First-principles data

Task: estimate the PBE0-D3(BJ)//ωB97X-D3(BJ) result for the gas-phase ion-pair formation e⁻ + As(vinyl) → As⁻ + C2H3⁺ + e⁻ (remark: not checked against measurements).
Answer: reaction threshold energy from thermochemistry at 0 K 10.83 eV

Task: estimate the r²SCAN-D4//ωB97X-D3(BJ) result for the gas-phase dissociative ionization e⁻ + InMe2(OSiMe3) → InMe(OSiMe3) + CH3⁺ + 2 e⁻ (remark: not checked against measurements).
Answer: reaction threshold energy from thermochemistry at 0 K 12.49 eV

Task: estimate the PBE0-D3(BJ)//ωB97X-D3(BJ) result for the I-loss channel forming SiFCl2⁻ in DEA to gaseous SiFCl2I (remark: not checked against measurements).
Answer: reaction threshold energy from thermochemistry at 0 K 0.48 eV

Task: estimate the r²SCAN-D4//ωB97X-D3(BJ) result for dissociative electron ionisation of isolated LaCl3(PH3) (products: LaCl3, PH3⁺, 2 e⁻) (remark: not checked against measurements).
Answer: reaction threshold energy from thermochemistry at 0 K 10.32 eV

Task: estimate the PBE0-D3(BJ)//ωB97X-D3(BJ) result for the gas-phase dissociative ionization e⁻ + TiCp(OH)2 → TiCp(OH)⁺ + OH + 2 e⁻ (remark: not checked against measurements).
Answer: reaction threshold energy from thermochemistry at 0 K 10.80 eV

Q: What does r²SCAN-D4//ωB97X-D3(BJ) give for the gas-phase dissociative electron attachment e⁻ + InF2Br → InFBr + F⁻ (remark: not checked against measurements)?
A: The reaction threshold energy from thermochemistry at 0 K is 1.06 eV.

Q: What does r²SCAN-D4//ωB97X-D3(BJ) give for the I-loss channel forming BBr2⁻ in DEA to gaseous BBr2I (remark: not checked against measurements)?
A: The reaction threshold energy from thermochemistry at 0 K is 1.87 eV.

Task: estimate the ωB97M-V//ωB97X-D3(BJ) result for the formation of the GeI3⁺/F⁻ ion pair in electron collisions with free GeFI3 molecules (remark: not checked against measurements).
Answer: reaction threshold energy from thermochemistry at 0 K 9.09 eV

Q: What does PBE0-D3(BJ)//ωB97X-D3(BJ) give for the gas-phase DEA channel GeH2(OH) + e⁻ → GeH2⁻ + OH (remark: not checked against measurements)?
A: The reaction threshold energy from thermochemistry at 0 K is 2.00 eV.

Q: What does B2GP-PLYP-D3(BJ)//ωB97X-D3(BJ) give for the gas-phase dissociative electron attachment e⁻ + PtO(OH)2 → PtO(OH) + OH⁻ (remark: not checked against measurements; spin-contaminated)?
A: The reaction threshold energy from thermochemistry at 0 K is 0.91 eV.

Q: What does PBE0-D3(BJ)//ωB97X-D3(BJ) give for the gas-phase dissociative ionization e⁻ + ZnEt2(OMe2) → ZnEt2 + Me2O⁺ + 2 e⁻ (remark: not checked against measurements)?
A: The reaction threshold energy from thermochemistry at 0 K is 9.84 eV.

Task: estimate the r²SCAN-D4//ωB97X-D3(BJ) result for the gas-phase dissociative electron attachment e⁻ + ZrCl2(OMe) → ZrCl(OMe) + Cl⁻ (remark: not checked against measurements; a ground state's spin is unsure).
Answer: reaction threshold energy from thermochemistry at 0 K 1.82 eV

Q: What does B2GP-PLYP-D3(BJ)//ωB97X-D3(BJ) give for the gas-phase reaction e + Al(OH) → Al⁺ + OH + 2e (remark: not checked against measurements)?
A: The reaction threshold energy from thermochemistry at 0 K is 11.46 eV.

Q: What does ωB97M-V//ωB97X-D3(BJ) give for O⁻ production by DEA to gas-phase NCO with CN as the neutral fragment (parent molecule: the neutral radical of the isocyanato ligand) (remark: not checked against measurements; unsure, as CCSD(T) disagrees)?
A: The reaction threshold energy from thermochemistry at 0 K is 4.69 eV.

Q: What does ωB97M-V//ωB97X-D3(BJ) give for the gas-phase DEA channel AlH2(CF3) + e⁻ → AlH2⁻ + CF3 (remark: not checked against measurements)?
A: The reaction threshold energy from thermochemistry at 0 K is 2.41 eV.

Q: What does CCSD(T)//ωB97X-D3(BJ) give for the gas-phase dissociative ionization e⁻ + CF2=CH → CF2⁺ + CH + 2 e⁻ (parent molecule: 2,2-difluorovinyl radical) (remark: not checked against measurements)?
A: The reaction threshold energy from thermochemistry at 0 K is 16.19 eV.